First-principles data

Within r2SCAN, CaSc$_{2}$Ni$_{7}$Be$_{2}$ intermetallic (R$\bar{3}$m) is found to have a ΔE$_{f}$ of -0.4 eV/atom.